Computed values

CaYAu2Zn2 (C2/m)
functional: HSEsol
density of states within about 0.4 eV of the Fermi energy: 0.507 states/eV per atom

monoclinic ordered InAs0.5Sb0.5 (C2/m, No. 12)
functional: HSE06
density of states within about 0.4 eV of the Fermi energy: 0.412 states/eV per atom

tetragonal NiCuMoTi3 (I4/mmm, No. 139), +2% biaxial strain in the (110) plane, other dimensions held
functional: r2SCAN
density of states within about 0.4 eV of the Fermi energy: 1.075 states/eV per atom
E(ε) − E(0): 11.53 meV atom⁻¹
average in-plane normal stress (+ tensile, − compressive): 6.058 GPa

trigonal Hg4SiGe3Te4 (P3m1, No. 156), -2.25% biaxial strain in the (0001) plane, other dimensions held
functional: r²SCAN+SOC
density of states within about 0.4 eV of the Fermi energy: 0.285 states/eV per atom
average in-plane normal stress (+ tensile, − compressive): -0.960 GPa

orthorhombic SnPtBaGe2 (Fmm2, No. 42)
functional: HSE12s+SOC
remark: doubtful: the average over energy may be far from the value at the Fermi level itself, and can even change the other way
density of states within about 0.4 eV of the Fermi energy: 0.301 states/eV per atom

cubic AuCo4Ti (F-43m, No. 216)
functional: PBEsol+SOC
remark: doubtful
density of states within about 0.4 eV of the Fermi energy: 1.300 states/eV per atom
largest atomic spin magnetic moment: 1.383 Bohr magnetons
max. abs. orbital moment on a single atom: 0.075 Bohr magnetons

trigonal Ti2WTaS8 (P3m1, No. 156)
functional: vdW-DF-cx
density of states within about 0.4 eV of the Fermi energy: 0.391 states/eV per atom

monoclinic Ti2AsS2 (C2/m, No. 12)
functional: r²SCAN+rVV10
density of states within about 0.4 eV of the Fermi energy: 0.712 states/eV per atom